When ScBS3 in R-3c is calculated with PET-MAD-S 1.6 (machine-learned potential), the modulus of rigidity (Hill average) is 36.49 GPa, the isotropic Young's modulus in the Voigt–Reuss–Hill (VRH) scheme is 94.59 GPa, the second-order elastic constant C11 is 148.3 GPa, the second-order elastic constant C12 is 63.09 GPa, the second-order elastic constant C13 is 50.41 GPa and the second-order elastic constant C33 is 94.04 GPa.

We ran PET-OMat-S (machine-learned potential) on YZr3 in P-6m2 and found that its modulus of rigidity (Hill average) is 39.62 GPa, its isotropic Young's modulus in the Voigt–Reuss–Hill (VRH) scheme is 100.8 GPa, its second-order elastic constant C11 is 127.3 GPa, its second-order elastic constant C12 is 50.44 GPa, its second-order elastic constant C13 is 40.52 GPa and its second-order elastic constant C33 is 148.2 GPa.

We ran SevenNet-l3i5 (machine-learned potential) on W2NbMo in P-1 and found that its modulus of rigidity (Hill average) is 63.89 GPa, its isotropic Young's modulus in the Voigt–Reuss–Hill (VRH) scheme is 177.1 GPa, its max. Γ phonon freq. (computed cell) is 215.2 cm⁻¹, its formation energy referenced to the P21/m phases of WMo and WNb is -2.203 meV/atom, its Hill-averaged Poisson ratio is 0.386 and its aggregate compressional wave velocity V_P is 4.956 km/s.

We ran SevenNet-l3i5 (machine-learned potential) on LaNi2Ag3 in P6/mmm and found that its modulus of rigidity (Hill average) is 38.45 GPa, its isotropic Young's modulus in the Voigt–Reuss–Hill (VRH) scheme is 101.1 GPa, its second-order elastic constant C11 is 137.2 GPa, its second-order elastic constant C12 is 73.83 GPa, its second-order elastic constant C13 is 60.60 GPa and its second-order elastic constant C33 is 152.7 GPa.

We ran PBEsol on ordered In0.25Ga0.75P0.75Sb0.25 in P3m1 and found that its modulus of rigidity (Hill average) is 36.43 GPa, its isotropic Young's modulus in the Voigt–Reuss–Hill (VRH) scheme is 92.62 GPa, its second-order elastic constant C11 is 116.6 GPa, its second-order elastic constant C12 is 47.04 GPa, its second-order elastic constant C13 is 33.06 GPa and its second-order elastic constant C33 is 149.0 GPa.

When HfZr2NbN4 in I4/mmm is calculated with PET-OMat-S (machine-learned potential), the modulus of rigidity (Hill average) is 119.2 GPa, the isotropic Young's modulus in the Voigt–Reuss–Hill (VRH) scheme is 309.3 GPa, the second-order elastic constant C11 is 514.8 GPa, the second-order elastic constant C12 is 128.1 GPa, the second-order elastic constant C13 is 115.0 GPa and the second-order elastic constant C33 is 541.2 GPa.

We ran PET-OMat-S (machine-learned potential) on Hf2VCN2 in Cm and found that its modulus of rigidity (Hill average) is 114.0 GPa, its isotropic Young's modulus in the Voigt–Reuss–Hill (VRH) scheme is 294.6 GPa, its Hill-averaged Poisson ratio is 0.291, its aggregate compressional wave velocity V_P is 5.928 km/s, its isotropic aggregate V_S is 3.217 km/s and its Debye characteristic temperature from elastic data is 476.9 K.

When La2SeSO6Cl2 in Pm is calculated with MACE-MPA-0+D3(BJ) (machine-learned potential), the modulus of rigidity (Hill average) is 13.71 GPa, the isotropic Young's modulus in the Voigt–Reuss–Hill (VRH) scheme is 36.84 GPa, the max. Γ phonon freq. (computed cell) is 932.1 cm⁻¹, the Hill-averaged Poisson ratio is 0.344, the aggregate compressional wave velocity V_P is 4.149 km/s and the isotropic aggregate V_S is 2.024 km/s.

We ran PET-OMAD-S (machine-learned potential) on Mg7HgO8 in Cmmm and found that its modulus of rigidity (Hill average) is 90.69 GPa, its isotropic Young's modulus in the Voigt–Reuss–Hill (VRH) scheme is 226.1 GPa, its Hill-averaged Poisson ratio is 0.246, its aggregate compressional wave velocity V_P is 7.260 km/s, its isotropic aggregate V_S is 4.212 km/s and its Debye characteristic temperature from elastic data is 643.2 K.

We ran Stillinger-Weber (force field) on ZnHg4S2Te3 in R3m and found that its modulus of rigidity (Hill average) is 16.91 GPa, its isotropic Young's modulus in the Voigt–Reuss–Hill (VRH) scheme is 45.70 GPa, its second-order elastic constant C11 is 71.36 GPa, its second-order elastic constant C12 is 38.72 GPa, its second-order elastic constant C13 is 38.99 GPa and its second-order elastic constant C33 is 85.26 GPa.

We ran MACE-MPA-0 (machine-learned potential) on Ba4GeP in P4/mmm and found that its modulus of rigidity (Hill average) is 9.86 GPa, its isotropic Young's modulus in the Voigt–Reuss–Hill (VRH) scheme is 26.49 GPa, its second-order elastic constant C11 is 41.34 GPa, its second-order elastic constant C12 is 28.63 GPa, its second-order elastic constant C13 is 15.20 GPa and its second-order elastic constant C33 is 53.13 GPa.

When Pb2MgS3 in P-3m1 is calculated with PET-OMat-S (machine-learned potential), the modulus of rigidity (Hill average) is 29.53 GPa, the isotropic Young's modulus in the Voigt–Reuss–Hill (VRH) scheme is 75.60 GPa, the second-order elastic constant C11 is 83.82 GPa, the second-order elastic constant C12 is 36.08 GPa, the second-order elastic constant C13 is 44.19 GPa and the second-order elastic constant C33 is 103.8 GPa.

We ran MACE-MPA-0+D3(BJ) (machine-learned potential) on TiZr2S3Se3 in P3m1 and found that its modulus of rigidity (Hill average) is 21.54 GPa, its isotropic Young's modulus in the Voigt–Reuss–Hill (VRH) scheme is 55.21 GPa, its second-order elastic constant C11 is 128.9 GPa, its second-order elastic constant C12 is 28.98 GPa, its second-order elastic constant C13 is 14.83 GPa and its second-order elastic constant C33 is 48.79 GPa.

When CuCo3Pt2 in P2/m is calculated with PET-OMat-S (machine-learned potential), the modulus of rigidity (Hill average) is 87.70 GPa, the isotropic Young's modulus in the Voigt–Reuss–Hill (VRH) scheme is 226.1 GPa, the Hill-averaged Poisson ratio is 0.289, the aggregate compressional wave velocity V_P is 4.669 km/s, the isotropic aggregate V_S is 2.543 km/s and the Debye characteristic temperature from elastic data is 360.4 K.

When Ba2AgO2F in R-3m is calculated with PET-OMAD-S (machine-learned potential), the modulus of rigidity (Hill average) is 13.44 GPa, the isotropic Young's modulus in the Voigt–Reuss–Hill (VRH) scheme is 36.95 GPa, the second-order elastic constant C11 is 75.40 GPa, the second-order elastic constant C12 is 46.90 GPa, the second-order elastic constant C13 is 36.15 GPa and the second-order elastic constant C33 is 59.98 GPa.

When Rb2KAt3 in P-3m1 is calculated with PET-MAD-S 1.6 (machine-learned potential), the modulus of rigidity (Hill average) is 2.40 GPa, the isotropic Young's modulus in the Voigt–Reuss–Hill (VRH) scheme is 6.60 GPa, the second-order elastic constant C11 is 12.25 GPa, the second-order elastic constant C12 is 5.47 GPa, the second-order elastic constant C13 is 8.84 GPa and the second-order elastic constant C33 is 10.22 GPa.

We ran PET-MAD-S 1.6+D3(BJ) (machine-learned potential) on AcZn2PN4 in I-42m and found that its modulus of rigidity (Hill average) is 69.96 GPa, its isotropic Young's modulus in the Voigt–Reuss–Hill (VRH) scheme is 184.4 GPa, its second-order elastic constant C11 is 277.2 GPa, its second-order elastic constant C12 is 137.3 GPa, its second-order elastic constant C13 is 132.8 GPa and its second-order elastic constant C33 is 189.1 GPa.

We ran SevenNet-0 (machine-learned potential) on CsLiHfF6 in P312 and found that its modulus of rigidity (Hill average) is 9.23 GPa, its isotropic Young's modulus in the Voigt–Reuss–Hill (VRH) scheme is 24.16 GPa, its second-order elastic constant C11 is 39.83 GPa, its second-order elastic constant C12 is 17.88 GPa, its second-order elastic constant C13 is 12.98 GPa and its second-order elastic constant C33 is 26.76 GPa.

We ran PET-MAD-S 1.6 (machine-learned potential) on ordered In0.25Al0.75As0.25Sb0.75 in Pm and found that its modulus of rigidity (Hill average) is 25.98 GPa, its isotropic Young's modulus in the Voigt–Reuss–Hill (VRH) scheme is 66.85 GPa, its Hill-averaged Poisson ratio is 0.286, its empirically predicted hardness H_V is 3.923 GPa, its aggregate compressional wave velocity V_P is 4.373 km/s and its isotropic aggregate V_S is 2.392 km/s.

When Ti2RuNiAl2 in P-6m2 is calculated with SevenNet-l3i5 (machine-learned potential), the modulus of rigidity (Hill average) is 17.38 GPa, the isotropic Young's modulus in the Voigt–Reuss–Hill (VRH) scheme is 50.32 GPa, the second-order elastic constant C11 is 203.0 GPa, the second-order elastic constant C12 is 192.7 GPa, the second-order elastic constant C13 is 102.2 GPa and the second-order elastic constant C33 is 242.0 GPa.

When Sr2SeH2 in I4/mmm is calculated with PET-MAD-S 1.6+D3(BJ) (machine-learned potential), the modulus of rigidity (Hill average) is 27.14 GPa, the isotropic Young's modulus in the Voigt–Reuss–Hill (VRH) scheme is 67.24 GPa, the second-order elastic constant C11 is 114.7 GPa, the second-order elastic constant C12 is -2.48 GPa, the second-order elastic constant C13 is 23.49 GPa and the second-order elastic constant C33 is 70.13 GPa.

When Ti2AgCuAl2 in P-6m2 is calculated with MACE-MPA-0 (machine-learned potential), the modulus of rigidity (Hill average) is 57.21 GPa, the isotropic Young's modulus in the Voigt–Reuss–Hill (VRH) scheme is 145.2 GPa, the second-order elastic constant C11 is 223.9 GPa, the second-order elastic constant C12 is 87.42 GPa, the second-order elastic constant C13 is 59.87 GPa and the second-order elastic constant C33 is 127.9 GPa.

We ran PET-OMat-S (machine-learned potential) on Ag10CoNi in I4/mmm and found that its modulus of rigidity (Hill average) is 27.70 GPa, its isotropic Young's modulus in the Voigt–Reuss–Hill (VRH) scheme is 75.76 GPa, its second-order elastic constant C11 is 119.6 GPa, its second-order elastic constant C12 is 83.25 GPa, its second-order elastic constant C13 is 86.13 GPa and its second-order elastic constant C33 is 109.5 GPa.

When Li2CuSbS4 in I-4 is calculated with SevenNet-l3i5 (machine-learned potential), the modulus of rigidity (Hill average) is 14.31 GPa, the isotropic Young's modulus in the Voigt–Reuss–Hill (VRH) scheme is 37.56 GPa, the max. Γ phonon freq. (computed cell) is 357.0 cm⁻¹, the formation energy referenced to the I-42m phases of Cu3SbS4 and Li3SbS4 is -4.609 meV/atom, the Hill-averaged Poisson ratio is 0.312 and the aggregate compressional wave velocity V_P is 4.065 km/s.